First-principles data

[r2SCAN+rVV10] N,H-codoped polar orthorhombic ZrO2 (Pca2_1) with N on 1.56% and H on 1.56% of the anion sites, relaxed lattice, Zr32O62NH simulation cell: mean Born dynamical charge of Zr = 5.36 e, mean Born dynamical charge of O = -2.70 e, mean Born dynamical charge of N = -3.36 e, mean Born dynamical charge of H = -0.98 e